{"formula": "a Si vacancy near the interface of nitrided SiO2 on the polar faces of 4H-SiC", "case": "1.3 Å into the 4H-SiC from interface 2, the C face, (000-1), of 4H-SiC against nitrided SiO2, at a site bonded to 2 C + 2 N", "xc": "DFT-HSE06", "remark": "one site in one model; a metastable level; the defect moves or rebonds away from this site; includes a wider rearrangement of the stack; not converged with the cell's size; this method missed its lab check", "trap energy ET − EV for the +1/0 transition, with respect to the a-SiO2 valence band [eV]": 3.81, "separation between the amorphous SiO2 conduction-band edge and the +1/0 trap level, EC − Et [eV]": 3.66}